Computed values

According to G0W0@ωB97X-D3(BJ)//ωB97X-D3(BJ), gaseous GeHBr (name: bromogermylene) (remark: not checked against measurements) has a binding energy of occupied level 5 counted down from the HOMO, degenerate levels counted once of 24.1 eV.
At the r2SCAN level, a near-interface oxygen interstitial in SiO2/4H-SiC(11-20) (1.7 Å into the amorphous SiO2 from interface 1, bonded to 1 O + 1 Si at charge 0, bonded to 2 Si at charge -2) (remark: one site in one model; its rebonding leaves an atom further out short of a bond; its depth differs with its charge; the same calculation in HSE06 missed its lab check) shows an effective U for charge state -1 of 1.52 eV.
At the ωB97M-V/SMD//B3LYP-D4 level, aqueous H2O2 oxidation of Si–H in Si(OSiH3)(SiH3)2-H with HCl present, a native-oxide-on-silicon cluster model (3 further explicit waters, etchant at 1 mol/L, its parts already together, multistep oxidation) (remark: this method missed its lab check; in ωB97M-V/SMD it lies below a neighboring minimum, so is no barrier from that side) shows a Gibbs energy change at 25 °C on going from the separated reactants to transition state 1 (Si-O formation accompanied by 2 H transfers) of 101.1 kJ mol⁻¹.
According to r²SCAN + harmonic transition-state theory, an intact Si-Si bond near the interface of SiO2 atop strain-relaxed Si0.5Ge0.5(001) (0.7 Å into the Si0.5Ge0.5 from interface 2, total charge 0, reaction: Si-Si + H2 → Si-H + H-Si) (remark: one path at one site in one model; only H's modes are counted; no tunnelling; not checked against measurements) has a deuterium kinetic isotope effect (kH/kD) on the forward rate constant at 125 °C of 2.4, a deuterium kinetic isotope effect (kH/kD) on the forward rate constant at 400 °C of 2.2, a kr,H/kr,D at 125 °C of 2.1 and a kr,H/kr,D at 400 °C of 1.7.
At the RPBE//rev-vdW-DF2 level, the reaction Ni(iPr-amd)* → Ni(CH3CH(CH3)NC(CH3)NC(CH3)CH3)* + H* on Al-terminated NiAl(100) (iPr-amd: N,N'-diisopropylacetamidinate) (remark: this method puts whole depositions too far uphill) shows a ΔE_rxn (species adsorbed separately) of -0.58 eV.
According to r²SCAN with half a core hole, an O atom (neighbours Ga at 1.94 Å (which has 4 O), Ga at 1.95 Å (4 O), Ga at 2.06 Å (5 O), Zn at 2.31 Å (5 O)) in amorphous InGaZnO_x (In/Ga/Zn molar ratio 1/4/1) (defect-free, quenched sample 1, 1 eV broadening, energy scale calibrated to ZnO's measured peak) (remark: not checked against measurements; a learned potential made the glass) has a σ_peak of the O K-edge absorption (single peak) of 1.45 Mb.
According to PBE0-D3(BJ) on r²SCAN+rVV10 geometries, the reaction Si-O + CH3OH → Si-OCH3 + H-O of one molecule with one Si-O bond in silicon oxycarbide (amorphous, 9 at% C, 0 at% H, model formula Si42C10O64) (lowest found in a search over such bonds) (remark: the same calculation in r2SCAN+rVV10 missed its lab check on reaction energies; the glass is a bond-switching model) has a reaction energy ΔE referenced to the isolated molecule and the bare glass, negative if favorable of -1.84 eV.
At the PBEsol on r²SCAN geometries level, Ag migration by the vacancy mechanism in MoC (P-6m2) (on C's site, paired with a vacancy of C) (remark: not checked against measurements; an upper bound; activation energies built on it missed their lab check) shows a barrier to migration parallel to the (001) plane of 2.77 eV, an upper-bound activation energy for migration in three dimensions of 4.54 eV and a peak energy of the highest impurity–vacancy exchange step, measured from the most strongly bound impurity–vacancy pair of 1.57 eV.
According to PBEsol on r²SCAN geometries, amorphous TiB2 with one added P atom (relaxed from the largest voids, mean over sites) (remark: not checked against measurements; a learned potential made the glass; the glass settled further at some sites; an estimate, as the glass settled further at some sites) has an E_sol (ref. bulk P) of -0.23 eV.
According to optB88-vdW//rev-vdW-DF2, the reaction Ni(tmeda)Cl2* → NiCl2* + tmeda* on Ni/Si-terminated NiSi(111) precovered with 2.6 Si per nm² (1.54 nm² cell, tmeda: tetramethylethylenediamine) (remark: the same calculation in rev-vdW-DF2 missed its lab check on clean surfaces' barriers; an adsorbed state may be short-lived; the saddle has no imaginary mode on a rigid slab; the surface itself rearranges; DFT didn't follow the whole path; further bonds break past the saddle) has an energy barrier for the surface reaction from the adsorbed initial state of 0.62 eV.
At the PBE0-D3(BJ)/SMD//B3LYP-D4 with no outer waters and a literature proton hydration energy level, the aqueous equilibrium [Ce(C2H7O7P2)(H2O)7]³⁺ ⇌ [Ce(C2H6O7P2)(H2O)7]²⁺ + H⁺ (ligand, in any protonation state: 1-hydroxyethane-1,1-diphosphonate) (remark: the same calculation in ωB97M-V/SMD missed its lab check; the method's mean absolute error on like measurements is 4.1 log units) shows an acid ionization constant (pK_a) at 25 °C of -6.4.
At the r2SCAN level, Sb-doped CdTe (F-43m, 4.5×10²⁰ cm⁻³, 3.12% of Te sites substituted) (periodic array of neutral dopants, at the undoped r2SCAN+rVV10 lattice, no spin-orbit coupling) (remark: the same calculation in HSE06 missed its lab check) shows a calculated ΔEg on doping (host-like band edges) of -0.085 eV.
According to rev-vdW-DF2, the elementary step CH3CH2I* → C2H5* + I* on I-covered Mo(110) with 5.3 preadsorbed I atoms per nm² (1.12 nm² cell) has a d(C–I) at the transition state for the bond being cleaved of 2.76 Å, an abs(ν_imag) at the TS, rigid slab of 125 cm^-1, a net Bader charge on the adsorbate in the activated complex of -0.31 e and a ZPE correction to Ea,fwd of -0.09 eV.
According to PBEsol, the band of the O-H stretch of OH bonded to two Al (the higher in wavenumber of 2 such; 3 modes per cell) at the reacting site before the step Ru(dmbd)(CO)3 → Ru(dmbd)(CO)2* + CO (dmbd = 2,3-dimethylbutadiene) on hydroxyl-terminated α-Al2O3(0001) (15.3 μ-OH/nm²) (1.4 nm² cell) (remark: not checked against measurements; rough, from few k-points) has an integrated IR absorption intensity per cell, summed over both in-plane polarisations of 14 km/mol.
At the r²SCAN ΔSCF on r²SCAN+rVV10 geometries level, a surface Si atom (bonded to 3 C, and to Cl of the adsorbate; level with the adsorbate-free surface's top heavy atom) beside reacted HCl (split into Cl (on Si) and H (on C)) on bare (11-20) face of 4H-SiC (coverage 0.93 per nm²) (remark: other products may be lower) shows a BE(Si 2p3/2) relative to E_vac of the surface prior to adsorption (single-line experimental calibration) of 105.63 eV, a Si 2p3/2 binding energy shift relative to the substrate peak of 0.10 eV, an initial-state contribution to the substrate-referenced silicon 2p3/2 binding-energy shift of -0.12 eV and a ΔBE_final(Si 2p3/2) vs. substrate peak of 0.22 eV.
At the r²SCAN on HSE06 geometries level, Se on As's site next to a vacancy of Ga in zinc-blende GaAs (F-43m) (charge 0, spin 1, about Cs symmetry, nucleus: As with 3 Ga at 2.44 to 2.46 Å, with the most spin, mean of 2 alike) (remark: the ground state is unsure) shows a ⁷⁵As NQCC of 56.3 MHz and a net spin within the atom's Voronoi cell of 0.410 electrons.